DFT results

| Formula | Space group | Functional | Remark | DOS near E<sub>F</sub> (about ±0.4 eV) [states/eV per atom] |
|---|---|---|---|---|
| Ti6PtSn2 | P-62m | HLE17 | - | 1.332 |
| Hf<sub>2</sub>TiSnS<sub>4</sub>Se<sub>4</sub> | C2/m, monoclinic | vdW-DF-C09 | - | 0.206 |
| Nb3Ru | Fm-3m | mBEEF | doubtful: the k-mesh, or the interpolation on it, may be too coarse | 0.621 |
| ReGa<sub>3</sub> | P4<sub>2</sub>/mnm, tetragonal | r2SCAN meta-GGA | - | 0.477 |